DFT results

compound & space group & method & density of states at the Fermi energy [per eV per atom] \\
\hline
Sr2CdPtO6 & P21/c & DFT (r2SCAN) & 0.47 \\
intermetallic Co$_5$Zn & C2/m & DFT (r2SCAN) & 0.60 \\
intermetallic LaSc$_2$Zn$_3$ & P4/mmm & DFT (r2SCAN) & 0.83 \\
lanthanum diarsenide (LaAs$_2$) & Cmce & r²SCAN+rVV10 & 0.36 \\
La2NSe & R-3m & DFT (r2SCAN) & 0.45 \\
EuCo$_2$As$_2$ (europium cobalt arsenide) & I4/mmm & DFT (r2SCAN) & 0.52 \\
CaIrB & P-6m2 & DFT (r2SCAN) & 0.36 \\
ordered Sr$_{0.5}$Ca$_{3.5}$Mn$_3$TiO$_{10}$ & P1 & r²SCAN+U & 0.043 \\
Ti2Nb4In3C3 & C2/c & DFT (r2SCAN) & 0.34 \\
intermetallic Pt$_5$Bi$_2$ & C2/c & DFT (r2SCAN) & 0.55 \\
Ca2RhN2 & C2/m & DFT (r2SCAN) & 0.17 \\
LiNb$_4$O$_6$ (lithium niobium oxide) & Pmmm & DFT (r2SCAN) & 0.25 \\
Ca$_2$MgFeO$_6$ (calcium magnesium iron oxide) & C2/m & r²SCAN+U & 0.41 \\
ScNi3CuB & P6/mmm & DFT (r2SCAN) & 0.47 \\
Zr4Pt & I4/m & DFT (r2SCAN) & 0.86 \\
Mg4GaSn3 & Pmm2 & DFT (r2SCAN) & 0.35 \\